Simulation summary

formula & symmetry & theory & DOS within ~0.2 eV of EF [states/eV per atom] & average vF [10⁵ m/s] & spin polarization near the Fermi level [%] & maximum atom-resolved spin moment [μ_B] \\
\hline
Fe2NiSn & F-43m & r2SCAN-L & 0.486 & 4.915 & -18.63 & 2.814 \\